Simulation summary

PBEsol ΔSCF on r²SCAN+rVV10 geometries predicts that a surface Hf atom (bonded to 6 O; 0.9 Å below the adsorbate-free surface's top heavy atom) beside reacted SiMe3Cl (split into C3H9Si (on O) and Cl (on Hf)) on clean monoclinic HfO2(001) slab (coverage 0.95 per nm²) (remark: its lab check passed, but had no case like this; the surface is metastable, as it has a lower form; other products may be lower; less sure for a transition metal in a compound) has a ΔBE(Hf 4f7/2) vs. the substrate peak of 0.02 eV.